amorphous In-Ga oxide (In:Ga = 2:1), Ga atom (bonded to 4 O; 3.82 Å from the defect) at interstitial H (charge -1; as H on metal; nearest metals In at 1.9 Å, In at 2.0 Å, In at 2.3 Å, Ga at 3.2 Å and In at 3.3 Å) by DFT-r2SCAN (remark: not checked against measurements; a learned potential made the glass; usually not the lowest form at this charge; without the cell's charged background, about 0.2 eV higher per unit of positive charge; with the core hole its sign may differ) => initial-state Ga 1s core-level binding energy shift relative to the Ga average in the defect-free film -0.30 eV, initial-state Ga 1s core-level shift (CLS) from the same atom's binding energy in the pristine structure -0.11 eV
non-crystalline In–Ga–Zn oxide with [In]:[Ga]:[Zn] = 2:3:1, Ga atom (bonded to 5 O; 3.92 Å from the defect) at an O vacancy (charge 0; the missing O was bonded to 1 In and 2 Ga; nearest metals Ga at 1.5 Å, In at 1.9 Å, Ga at 2.4 Å, Ga at 3.3 Å and Ga at 3.7 Å) by DFT-r2SCAN (remark: not checked against measurements; a learned potential made the glass; with the core hole its sign may differ) => initial-state Ga 1s core-level binding energy shift relative to the Ga average in the defect-free film -0.34 eV, initial-state Ga 1s core-level shift (CLS) from the same atom's binding energy in the pristine structure 0.06 eV
amorphous In-Ga oxide (In:Ga = 1:5), Ga atom (with a share of the trapped electrons; neighbours O at 1.89, 2.05 and 2.08 Å; H at 2.08 Å; nearest metal Ga at 2.77 Å; 1.44 Å from the defect) at an O vacancy holding one H (charge -1; as H on metal; the missing O was bonded to 4 Ga; nearest metals Ga at 1.4 Å, Ga at 1.8 Å, Ga at 2.3 Å, Ga at 2.5 Å and Ga at 3.3 Å) by DFT-r2SCAN (remark: not checked against measurements; a learned potential made the glass; it may ionize in a larger cell; metals trap two of the electrons, and in HSE06 such forms are almost never as stable as charge +1; without the cell's charged background, about 0.2 eV higher per unit of positive charge; with the core hole its sign may differ) => initial-state Ga 1s core-level binding energy shift relative to the Ga average in the defect-free film -0.06 eV, initial-state Ga 1s core-level shift (CLS) from the same atom's binding energy in the pristine structure -0.25 eV
non-crystalline In–Ga–Zn oxide with [In]:[Ga]:[Zn] = 1:4:1, Ga atom (bonded to 4 O; 3.51 Å from the defect) at an O vacancy holding one H (charge -1; as H on metal; the missing O was bonded to 2 Ga and 1 Zn; nearest metals Ga at 1.3 Å, Ga at 1.7 Å, Zn at 2.1 Å, Ga at 3.0 Å and Ga at 3.5 Å) by DFT-r2SCAN (remark: not checked against measurements; a learned potential made the glass; metals trap two of the electrons, and in HSE06 such forms are almost never as stable as charge +1; without the cell's charged background, about 0.2 eV higher per unit of positive charge; with the core hole its sign may differ) => initial-state Ga 1s core-level binding energy shift relative to the Ga average in the defect-free film -0.03 eV, initial-state Ga 1s core-level shift (CLS) from the same atom's binding energy in the pristine structure -0.07 eV
amorphous oxide of Ga and Zn in the atomic ratio 5:1, Ga atom (bonded to 4 O; 3.33 Å from the defect) at an O vacancy holding one H (charge -1; as H on metal; the missing O was bonded to 2 Ga and 1 Zn; nearest metals Ga at 1.4 Å, Ga at 1.8 Å, Zn at 2.8 Å, Ga at 3.2 Å and Ga at 3.3 Å) by DFT-r2SCAN (remark: not checked against measurements; a learned potential made the glass; metals trap two of the electrons; without the cell's charged background, about 0.2 eV higher per unit of positive charge; with the core hole its sign may differ) => initial-state Ga 1s core-level binding energy shift relative to the Ga average in the defect-free film 0.17 eV, initial-state Ga 1s core-level shift (CLS) from the same atom's binding energy in the pristine structure 0.09 eV
amorphous Ga2O3 (a-Ga2O3), Ga atom (bonded to 4 O; 2.54 Å from the defect) at interstitial H (charge -1; as a hydroxyl; nearest metals Ga at 2.4 Å, Ga at 2.4 Å, Ga at 2.5 Å, Ga at 3.0 Å and Ga at 3.2 Å) by DFT-r2SCAN (remark: not checked against measurements; a learned potential made the glass; metals trap two of the electrons; without the cell's charged background, about 0.2 eV higher per unit of positive charge; with the core hole its sign may differ) => initial-state Ga 1s core-level binding energy shift relative to the Ga average in the defect-free film 0.38 eV, initial-state Ga 1s core-level shift (CLS) from the same atom's binding energy in the pristine structure 0.33 eV
amorphous oxide of Ga and Zn in the atomic ratio 2:1, Ga atom (bonded to 4 O; 2.88 Å from the defect) at an O vacancy holding one H (charge +1; as H on metal; the missing O was bonded to 2 Ga and 1 Zn; nearest metals Ga at 1.7 Å, Zn at 3.0 Å, Ga at 3.0 Å, Ga at 3.2 Å and Ga at 3.5 Å) by DFT-r2SCAN (remark: not checked against measurements; a learned potential made the glass; includes a lasting rearrangement of the glass; without the cell's charged background, about 0.2 eV higher per unit of positive charge; with the core hole its sign may differ) => initial-state Ga 1s core-level binding energy shift relative to the Ga average in the defect-free film 0.04 eV, initial-state Ga 1s core-level shift (CLS) from the same atom's binding energy in the pristine structure 0.44 eV
amorphous oxide of Ga and Zn in the atomic ratio 1:1, Ga atom (bonded to 4 O; 2.61 Å from the defect) at interstitial H (charge -1; as H on metal; nearest metals Zn at 1.7 Å, Zn at 1.7 Å, Ga at 2.6 Å, Ga at 3.0 Å and Zn at 3.4 Å) by DFT-r2SCAN (remark: not checked against measurements; a learned potential made the glass; the structure isn't a minimum in HSE06; usually not the lowest form at this charge; without the cell's charged background, about 0.2 eV higher per unit of positive charge; with the core hole its sign may differ) => initial-state Ga 1s core-level binding energy shift relative to the Ga average in the defect-free film -0.28 eV, initial-state Ga 1s core-level shift (CLS) from the same atom's binding energy in the pristine structure -0.09 eV
amorphous oxide of Ga and Zn in the atomic ratio 1:2, Ga atom (bonded to 4 O; 3.46 Å from the defect) at interstitial H (charge -1; as H on metal; nearest metals Ga at 1.6 Å, Zn at 2.9 Å, Zn at 3.1 Å, Ga at 3.2 Å and Zn at 3.4 Å) by DFT-r2SCAN (remark: not checked against measurements; a learned potential made the glass; usually not the lowest form at this charge; without the cell's charged background, about 0.2 eV higher per unit of positive charge; with the core hole its sign may differ) => initial-state Ga 1s core-level binding energy shift relative to the Ga average in the defect-free film -0.71 eV, initial-state Ga 1s core-level shift (CLS) from the same atom's binding energy in the pristine structure 0.06 eV
non-crystalline In–Ga–Zn oxide with [In]:[Ga]:[Zn] = 3:2:1, Ga atom (bonded to 4 O; 2.57 Å from the defect) at interstitial H (charge -1; as a hydroxyl; nearest metals In at 2.6 Å, Ga at 2.6 Å, In at 2.6 Å, In at 2.6 Å and Ga at 2.9 Å) by DFT-r2SCAN (remark: not checked against measurements; a learned potential made the glass; it may ionize in a larger cell; metals trap two of the electrons, and in HSE06 such forms are almost never as stable as charge +1; without the cell's charged background, about 0.2 eV higher per unit of positive charge; with the core hole its sign may differ) => initial-state Ga 1s core-level binding energy shift relative to the Ga average in the defect-free film 0.25 eV, initial-state Ga 1s core-level shift (CLS) from the same atom's binding energy in the pristine structure -0.20 eV
amorphous oxide of Ga and Zn in the atomic ratio 1:5, Ga atom (bonded to 4 O; 3.87 Å from the defect) at interstitial H (charge -1; as a hydroxyl; nearest metals Zn at 2.5 Å, Zn at 2.5 Å, Zn at 3.3 Å, Zn at 3.4 Å and Zn at 3.6 Å) by DFT-r2SCAN (remark: not checked against measurements; a learned potential made the glass; it may ionize in a larger cell; metals trap two of the electrons, and in HSE06 such forms are almost never as stable as charge +1; without the cell's charged background, about 0.2 eV higher per unit of positive charge; with the core hole its sign may differ) => initial-state Ga 1s core-level binding energy shift relative to the Ga average in the defect-free film 0.07 eV, initial-state Ga 1s core-level shift (CLS) from the same atom's binding energy in the pristine structure -0.07 eV
amorphous InGaZnO4 (cooled at 3 K/ps), Ga atom (neighbours O at 1.82, 1.83, 1.88 and 1.96 Å; nearest metal Zn at 2.91 Å; 2.09 Å from the defect) at an O vacancy (charge +2; the missing O was bonded to 2 In and 1 Ga; nearest metals In at 2.0 Å, Ga at 2.1 Å, Ga at 2.5 Å, In at 2.7 Å and Ga at 3.3 Å) by DFT-r2SCAN (remark: not checked against measurements; a learned potential made the glass; without the cell's charged background, about 0.2 eV higher per unit of positive charge; with the core hole its sign may differ) => initial-state Ga 1s core-level binding energy shift relative to the Ga average in the defect-free film 0.21 eV, initial-state Ga 1s core-level shift (CLS) from the same atom's binding energy in the pristine structure 0.30 eV
amorphous In-Ga-Zn oxide (In:Ga:Zn = 2:1:1), Ga atom (neighbours O at 1.86, 1.91, 1.96 and 1.97 Å; H at 1.79 Å; nearest metal Zn at 2.88 Å; 1.7 Å from the defect) at an O vacancy holding two H (charge +2; as one H on metal and a hydroxyl; the missing O was bonded to 1 In, 2 Ga and 1 Zn; nearest metals Ga at 1.7 Å, Zn at 2.0 Å, In at 2.2 Å, Ga at 2.9 Å and In at 3.8 Å) by DFT-r2SCAN (remark: not checked against measurements; a learned potential made the glass; without the cell's charged background, about 0.2 eV higher per unit of positive charge; with the core hole its sign may differ) => initial-state Ga 1s core-level binding energy shift relative to the Ga average in the defect-free film 0.63 eV, initial-state Ga 1s core-level shift (CLS) from the same atom's binding energy in the pristine structure 0.20 eV
amorphous oxide of In and Ga in the atomic ratio 3:1, Ga atom (bonded to 5 O; 3.25 Å from the defect) at interstitial H (charge -1; as H on metal; nearest metals In at 1.9 Å, In at 1.9 Å, In at 2.4 Å, In at 3.1 Å and In at 3.2 Å) by DFT-r2SCAN (remark: not checked against measurements; a learned potential made the glass; usually not the lowest form at this charge; without the cell's charged background, about 0.2 eV higher per unit of positive charge; with the core hole its sign may differ) => initial-state Ga 1s core-level binding energy shift relative to the Ga average in the defect-free film 0.14 eV, initial-state Ga 1s core-level shift (CLS) from the same atom's binding energy in the pristine structure -0.01 eV
non-crystalline In–Ga–Zn oxide with [In]:[Ga]:[Zn] = 1:2:1, Ga atom (bonded to 5 O; 2.51 Å from the defect) at interstitial H (charge +1; as a hydroxyl; nearest metals Zn at 2.4 Å, Ga at 2.5 Å, In at 2.7 Å, Zn at 2.8 Å and Zn at 2.9 Å) by DFT-r2SCAN (remark: not checked against measurements; a learned potential made the glass; without the cell's charged background, about 0.2 eV higher per unit of positive charge; with the core hole its sign may differ) => initial-state Ga 1s core-level binding energy shift relative to the Ga average in the defect-free film 0.52 eV, initial-state Ga 1s core-level shift (CLS) from the same atom's binding energy in the pristine structure 0.30 eV
non-crystalline In–Ga–Zn oxide with [In]:[Ga]:[Zn] = 1:1:2, Ga atom (bonded to 4 O; 3.00 Å from the defect) at an O vacancy (charge +2; the missing O was bonded to 2 In, 1 Ga and 1 Zn; nearest metals In at 2.3 Å, Zn at 2.5 Å, Ga at 2.8 Å, In at 2.8 Å and Ga at 3.0 Å) by DFT-r2SCAN (remark: not checked against measurements; a learned potential made the glass; without the cell's charged background, about 0.2 eV higher per unit of positive charge; with the core hole its sign may differ) => initial-state Ga 1s core-level binding energy shift relative to the Ga average in the defect-free film 0.00 eV, initial-state Ga 1s core-level shift (CLS) from the same atom's binding energy in the pristine structure 0.10 eV